At the PET-OMat-S (machine-learned potential) level, CdTa3B8 in P6/mmm (remark: doubtful: the cell is unstable against strain in DFT) shows an elastic constant C11 of 437.2 GPa, an elastic constant C12 of 18.02 GPa, an elastic constant C13 of 21.54 GPa, an elastic constant C33 of 35.62 GPa and an elastic constant C44 of -207.8 GPa.

At the DFT (r2SCAN) level, PbGe2Si2 in R3m (on the lattice of SnGe2Si2) (remark: without LO-TO splitting) shows a highest zone-center phonon of 395 cm-1.

At the PBEsol+D3(BJ) level, Rb2Li2MgZnSe4 in C222 shows a calculated smallest direct gap of 2.408 eV.

At the r²SCAN+D3(BJ) level, Na2AsPS4 in P1 (+2% uniaxial strain along [001]) shows a static dielectric constant of 7.5.

According to DFT-LDA, SnTaNbO6 in Cm (ε_biax = +1% in the (001) plane) has an energy relative to the unstrained cell of 1.941 meV/atom and a mean in-plane stress, positive in tension of 2.240 GPa.

At the DFT (r2SCAN) level, Cu2TlAlOSe3 in P1 shows a lowest optical phonon at the zone centre (negative if imaginary) of 47.51 cm⁻¹.

At the DFT (PBEsol) level, Cs3RbAu2Bi2 in Pm shows a transverse speed of sound in a polycrystal of 0.846 km/s and an elastic Debye temperature of 81.78 K.

According to PET-MAD-S 1.6+D3(BJ) (machine-learned potential), LiCuInAlTe4 in I-4 has a bulk modulus of 40 GPa.

At the LAK level, NaSe in P63/mmc shows a volume of 25.2 Å³/atom.

At the DFT (PBEsol) level, MgCdZnO3 in P63mc (remark: without LO-TO splitting) shows a highest zone-center phonon of 600 cm-1.

At the DFT (r2SCAN) level, Al2PAsO8 in Cmmm shows a lowest optical phonon at the zone centre (negative if imaginary) of 192.3 cm⁻¹.

According to WC, ε-Ti2N in P4_2/mnm has a calculated band gap of 0.00 eV.

At the PET-MAD-S 1.6 (machine-learned potential) level, Hf2As2Se in P-3m1 shows a formation energy of -0.76 eV/atom.

According to DFT (PBEsol), Fe5Al4Si in P4/mmm (ε_biax = -1.5% in the (110) plane) has a lowest optical phonon at the zone centre (negative if imaginary) of 111.7 cm⁻¹.

According to DFT (r2SCAN), SrTa2S5O in Cm (+2% uniaxial strain along [001], other dimensions held) has a lowest optical phonon at the zone centre (negative if imaginary) of -47.12 cm⁻¹, a mean electronic relative permittivity of 7.024 and a long-wavelength refractive index (mean over directions) of 2.650.

At the MN12-SX level, Mo2Si2C in P6_3/mmc shows a calculated band gap of 0.00 eV.